DFT results

Within r²SCAN, ordered K2.5Rb0.5TeF in I4/mmm is found to have a harmonic mean of the directional hole effective masses of 0.737 m_e, an ω_max(Γ) of the simulation cell of 235.8 cm⁻¹ and a mixing enthalpy with respect to Pm-3m Rb3TeF and Pm-3m K3TeF of 4.744 meV per atom.

Within MGGAC, Al2Ca2S2Se3 in P-3m1 is found to have a harmonic mean of the directional hole effective masses of 0.755 m_e.

Within LDA, ordered Sn0.5Ge0.5Se0.5Te0.5 in R3m (remark: doubtful: the gap is so narrow that the bands may be inverted) is found to have a harmonic mean of the directional hole effective masses of 0.166 m_e.

Within mBJ, Sc2MgO4 in R3m is found to have a harmonic mean of the directional hole effective masses of 3.629 m_e.

Within GGA-PBEsol, ordered Hg0.25Zn0.75Te in Cm is found to have a harmonic mean of the directional hole effective masses of 0.150 m_e, a VRH shear modulus G of 20.31 GPa, a polycrystalline Young's modulus (Hill) of 53.30 GPa, an ω_max(Γ) of the simulation cell of 181.7 cm⁻¹, a Poisson's ratio (Hill) of 0.312 and a longitudinal acoustic velocity (polycrystalline average) of 3.413 km/s.

ZnPb2O2BrCl in Cm was studied in r²SCAN, where its harmonic mean of the directional hole effective masses equals 0.939 m_e.

Ca2LaAgF8 in I4/mmm was studied in r²SCAN+D4 (remark: doubtful), where its harmonic mean of the directional hole effective masses equals 7.528 m_e.

K2Li2ThO4 in C2/m was studied in GGA-PBEsol (remark: doubtful), where its harmonic mean of the directional hole effective masses equals 4.376 m_e.

Within optB88-vdW, ordered Mg0.5Cd0.5S0.75Se0.25 in Cm is found to have a harmonic mean of the directional hole effective masses of 0.556 m_e.

Within GGA-PBEsol, Na2Mg2AsSb in P4mm is found to have a harmonic mean of the directional hole effective masses of 0.434 m_e, a VRH shear modulus G of 18.54 GPa, a polycrystalline Young's modulus (Hill) of 46.54 GPa, an elastic stiffness coefficient c11 of 71.08 GPa and an elastic stiffness coefficient c12 of 6.75 GPa.

stannite copper cadmium germanium sulfide was studied in LDA, where its harmonic mean of the directional hole effective masses equals 0.256 m_e.

Sb2Te5 in Fdd2 was studied in GGA-PBEsol, where its harmonic mean of the directional hole effective masses equals 0.503 m_e.

Within GGA-PBEsol, ZnMg2N2 in C2/m (remark: doubtful) is found to have a harmonic mean of the directional hole effective masses of 0.377 m_e.

Bi3SbSe6 in R3m was studied in r²SCAN+D3(BJ), where its harmonic mean of the directional hole effective masses equals 0.283 m_e.

Within GGA-PBEsol, ZnLi2Cl2Br2 in Cmmm (remark: doubtful) is found to have a harmonic mean of the directional hole effective masses of 0.786 m_e.

Within LDA, ordered Mg0.25Hg0.5Zn0.25Te in I-42m is found to have a harmonic mean of the directional hole effective masses of 0.092 m_e.

Within SG4, Au2WS4 in I-42m is found to have a harmonic mean of the directional hole effective masses of 0.587 m_e.

Within GGA-PBEsol, Ag2InAlSeS3 in P1 is found to have a harmonic mean of the directional hole effective masses of 0.413 m_e, a VRH shear modulus G of 17.64 GPa, a polycrystalline Young's modulus (Hill) of 48.51 GPa, a Poisson's ratio (Hill) of 0.375 and a longitudinal acoustic velocity (polycrystalline average) of 4.280 km/s.

ordered Cs2CaMg0.5Zn0.5As2 in I-42m was studied in SOGGA (remark: doubtful), where its harmonic mean of the directional hole effective masses equals 0.981 m_e.

Zn2SeCl2 in P-3m1 was studied in rVV10 (remark: doubtful), where its harmonic mean of the directional hole effective masses equals 0.343 m_e.

Within mBJ, TiSiN2O in Cc is found to have a harmonic mean of the directional hole effective masses of 2.672 m_e.

ThCdAg2Te4 in P2/m was studied in r²SCAN, where its harmonic mean of the directional hole effective masses equals 0.370 m_e.

Within LDA, AlGa2BAs4 in P-42m is found to have a harmonic mean of the directional hole effective masses of 0.174 m_e, a VRH shear modulus G of 52.55 GPa, a polycrystalline Young's modulus (Hill) of 131.5 GPa, an elastic stiffness coefficient c11 of 142.0 GPa and an elastic stiffness coefficient c12 of 62.73 GPa.

Within GGA-PBEsol, KRhO2 in P63/mmc is found to have a harmonic mean of the directional hole effective masses of 6.078 m_e, a VRH shear modulus G of 69.10 GPa, a polycrystalline Young's modulus (Hill) of 175.4 GPa, an elastic stiffness coefficient c11 of 261.6 GPa and an elastic stiffness coefficient c12 of 89.35 GPa.